Simulation summary

porous organosilicate glass (SiCOH) with two methyl groups to three Si (modelled as Si27C18O45H54), reaction Si-CH3 + CH3OH → Si-OCH3 + CH4 of one molecule with one Si-CH3 bond, at one 1.84 Å bond picked for a low transition state, with the attacked Si bonded to 3 O and 1 C, and the leaving C to 3 H and 1 Si at angles of 111°, 111° and 112° to the bond; r2SCAN on r2SCAN+rVV10 geometries (remark: barely checked against measurements; the glass is a bond-switching model; probably about 0.2 eV too low, to judge by coupled cluster on molecules); transition-state energy relative to the gas-phase molecule and pristine glass 1.72 eV; transition-state energy above the molecule's lowest state beside the bond 2.07 eV
a-CaMgSi₂O₆, reaction Mg-O + NH3 → Mg-NH2 + H-O of one molecule with one Mg-O bond, at one 2.1 Å bond picked for a low transition state, with the attacked Mg bonded to 5 O, and the leaving O to 1 Si, 2 Mg and 1 Ca at angles of 94°, 96° and 163° to the bond; rev-vdW-DF2 on r2SCAN+rVV10 geometries (remark: barely checked against measurements; a learned potential made the glass; other bonds change too; probably about 0.2 eV too low, to judge by coupled cluster on molecules; the search is unsure in glasses with a metal); transition-state energy relative to the gas-phase molecule and pristine glass 1.03 eV; transition-state energy above the molecule's lowest state beside the bond 1.27 eV
hydroxylated (0001) surface of α-Al₂O₃ with a bridging OH density of 15.3 nm⁻², reaction O-AlMe(OiPr)* + O3 → O-AlMe(OCMe2-OOOH)* (oxidant's insertion; following O-H* + AlMe2(OiPr) → O-AlMe(OiPr)* + CH4; the grafted Al is bonded to one O and one OH of the surface), cell cross-section 1.37 nm² parallel to the surface; r2SCAN+rVV10 (remark: not checked against measurements; a barrierless path may exist; a higher saddle may lie on the way; a lower path may exist; a spin crossing wasn't calculated; one determinant describes ozone poorly); transition state energy with respect to the isolated reactants -0.49 eV; barrier for the reverse reaction 2.11 eV
clean InAs(001)-β2(2×4), reaction PH2C(CH3)3(g) → PHC(CH3)3* + H* (dissociative adsorption) at the two atoms of one dimer (bare As and bare As), the dimer is a top one, 2.96 nm² cell; HSE06-D3(BJ)//r2SCAN+rVV10 (remark: r2SCAN+rVV10 missed its lab check on barriers); transition state energy with respect to the isolated reactants 0.50 eV; activation energy of the reverse reaction starting from an intermediate 1.43 eV
a-GeO₂, reaction Ge-O + HBr → Ge-Br + H-O of one molecule with one Ge-O bond, scission of a representative 1.74 Å bond, with 4 O around the attacked germanium and 2 Ge subtending 127° at the leaving oxygen; r2SCAN on r2SCAN+rVV10 geometries (remark: barely checked against measurements; a learned potential made the glass; probably about 0.2 eV too low, to judge by coupled cluster on molecules; the attacked bond doesn't fully break; a higher saddle may lie on the way); transition-state energy relative to the gas-phase molecule and pristine glass 0.96 eV; transition-state energy above the molecule's lowest state beside the bond 1.18 eV
Si₃₆F₈O₆₈ model of FSG (SiOF) containing 7 atom % F, reaction Si-F + H2S → Si-SH + HF of one molecule with one Si-F bond, at one 1.58 Å bond picked for a low transition state and for a low product, with the attacked Si bonded to 1 F and 3 O, and the leaving F to 1 Si; PBE0-D3(BJ) on r2SCAN+rVV10 geometries (remark: barely checked against measurements; the glass is a bond-switching model; probably about 0.2 eV too low, to judge by coupled cluster on molecules); transition-state energy relative to the gas-phase molecule and pristine glass 1.52 eV; transition-state energy above the molecule's lowest state beside the bond 1.94 eV
clean InN(0001) surface with indium adatoms in a (2×2) arrangement, reaction Si2H6(g) → SiH3* + SiH3* (dissociative adsorption; SiH3 goes to the In adatom and SiH3 to the In rest atom) at an adatom and the nearest rest atom (bare In and bare In), cell cross-section 1.30 nm² parallel to the surface; rev-vdW-DF2//r2SCAN+rVV10 (remark: r2SCAN+rVV10 missed its lab check on barriers; a lower path may exist; its electronic state is in doubt); transition state energy with respect to the isolated reactants 0.50 eV; barrier for the reverse reaction 1.17 eV
hydroxylated monoclinic HfO₂(1̄11) with 2.3×10¹⁴ cm⁻² terminal and 2.3×10¹⁴ cm⁻² bridging OH groups, reaction W(CO)6 → W(CO)5* + CO (neutral ligand's displacement), cell cross-section 1.31 nm² parallel to the surface; r2SCAN+rVV10 (remark: not checked against measurements; the barrier may be largely the molecule's release from another site); transition state energy with respect to the isolated reactants 0.40 eV; reverse reaction barrier relative to the adsorbed product state 0.90 eV
a-GeSe₂, reaction Ge-Se + H2S → Ge-SH + H-Se of one molecule with one Ge-Se bond, lowest among the bonds of this kind examined; r2SCAN on r2SCAN+rVV10 geometries (remark: barely checked against measurements; a learned potential made the glass; probably about 0.2 eV too low, to judge by coupled cluster on molecules; the attacked bond doesn't fully break); transition-state energy relative to the gas-phase molecule and pristine glass 0.70 eV
amorphous SiO₂ with 4.1×10¹⁴ F atoms/cm², etch step (*O)2SiF2 + CF3(g) → (*O)SiF2• + *OCF3 (CF3• breaking the Si-O back bond, from the O side; once the site has reacted with 1 HF), bonded neighbors of one Si in the initial state: F (1.56 Å), F (1.57 Å), O (1.60 Å), O (1.60 Å), lateral cell area 1.45 nm²; ωB97M-V//r2SCAN+rVV10 (remark: r2SCAN+rVV10 missed its lab check on barriers; a structure isn't fully relaxed; one patch of a glass that a learned potential made; one site of one small amorphous model; semilocal DFT tends to lower or remove radicals' barriers; the surface is metastable, as it has a lower form); TS energy relative to separated reactants 3.39 eV
amorphous silicon oxycarbide with 9% C and no H (modelled as Si42C10O64), reaction Si-O + HBr → Si-Br + H-O of one molecule with one Si-O bond, at one 1.67 Å bond picked as typical, with the attacked Si bonded to 3 O and 1 C, and the leaving O to 2 Si at an angle of 131° to the bond; PBE0-D3(BJ) on r2SCAN+rVV10 geometries (remark: barely checked against measurements; the glass is a bond-switching model; probably about 0.2 eV too low, to judge by coupled cluster on molecules); transition-state energy relative to the gas-phase molecule and pristine glass 1.80 eV; transition-state energy above the molecule's lowest state beside the bond 2.36 eV
a-GeSe, reaction Ge-Ge + H2S → Ge-SH + H-Ge of one molecule with one Ge-Ge bond, mean of representative bonds, n = 3; rev-vdW-DF2 on r2SCAN+rVV10 geometries (remark: barely checked against measurements; a learned potential made the glass; probably about 0.2 eV too low, to judge by coupled cluster on molecules; many such bonds gave no path; at some sites the attacked bond doesn't fully break; at some sites it includes a lasting rearrangement of the glass); transition-state energy relative to the gas-phase molecule and pristine glass 1.47 eV